First-principles data

Q: What does optB88-vdW give for InSe (space group P6<sub>3</sub>/mmc, No. 194) (wurtzite-type initial configuration)?
A: The D(E) averaged from about 0.2 eV below to about 0.2 eV above E<sub>F</sub> is 0.505 states/eV per atom and the Fermi-surface average of v<sub>F</sub> is 6.020 10⁵ m/s.

Task: estimate the PBEsol result for Cs<sub>2</sub>AgBiBr<sub>6</sub> double perovskite (-2.4% (001) biaxial strain).
Answer: volume 34.0 Å^3/atom

Q: What does PET-OMAD-S+D3(BJ) (machine-learned potential) give for In<sub>2</sub>Ga<sub>4</sub>P<sub>5</sub>As (space group Cm, No. 8)?
A: The lowest Γ-point phonon frequency excluding acoustic modes (imaginary reported as negative) is 33.16 1/cm.

Q: What does r2SCAN give for CoNi<sub>3</sub>GeSi<sub>3</sub> (space group Pm, No. 6) (remark: doubtful: the average over energy may be far from the value at the Fermi level itself, and can even change the other way)?
A: The D(E) averaged from about 0.2 eV below to about 0.2 eV above E<sub>F</sub> is 0.260 states/eV per atom.

Q: What does PBE+D3(BJ) give for TaW<sub>3</sub>S<sub>2</sub>Se<sub>6</sub> (space group Pm, No. 6) (+0.75% [001] uniaxial strain)?
A: The volume is 19.6 Å^3/atom.

Q: What does HSE06 give for Ba<sub>2</sub>SnTiO<sub>6</sub> (space group P4/mmm, No. 123)?
A: The theoretical energy band gap is 3.05 eV.

Q: What does LDA give for Sn<sub>2</sub>Si<sub>3</sub>C<sub>4</sub>Ge (space group R3m, No. 160) (+0.5% (0001) biaxial strain)?
A: The D(E) averaged from about 0.2 eV below to about 0.2 eV above E<sub>F</sub> is 0.094 states/eV per atom, the strain energy is 0.742 meV atom⁻¹ and the average in-plane normal stress (+ tensile, − compressive) is 1.708 GPa.

Task: estimate the r2SCAN result for corundum-type In<sub>2</sub>O<sub>3</sub>.
Answer: theoretical smallest direct gap 1.593 eV
When In2O3 (cubic, Ia-3) is measured, the band gap is 2.8 eV.

Task: estimate the PBE result for ZrSn3S8 (space group R-3m).
Answer: mass per unit volume 3.977 g cm⁻³, nearest-neighbor distance averaged over all atoms 2.600 angstrom, a 7.470 angstrom, c-axis length 18.25 angstrom and average distance from the Zr site to its 6 nearest neighbors 2.601 angstrom

Q: What does PBEsol give for NbZrSn<sub>2</sub>O<sub>8</sub> (space group P-4m2, No. 115)?
A: The volume is 11.2 Å^3/atom.

Q: What does PBE give for TaSn (space group P-6m2)?
A: The volume is 29.0 Å^3/atom.

Task: estimate the r2SCAN result for ZrSeS (space group P3m1, No. 156).
Answer: reciprocal of the direction-averaged inverse hole effective mass 0.345 m0